First-principles data

* TiNbSi<sub>4</sub> (space group F222, orthorhombic), substitutional zirconium on the titanium site, 25% Zr-doped: DFT-PBE cell parameter a 4.857 angstrom, cell length b 8.389 angstrom, lattice parameter c 8.682 angstrom, average distance from the dopant site to its 14 nearest neighbors 2.904 angstrom, volume change per atom 1.977 %
* Cs4As3Cl3 (space group Cm): DFT-r2SCAN cell parameter a 10.34 angstrom, cell length b 9.021 angstrom, lattice parameter c 9.515 angstrom, ρ 3.393 g/cm^3, mean distance to the closest neighbouring atom 3.070 angstrom, lattice parameter β (conventional cell) 108.0 deg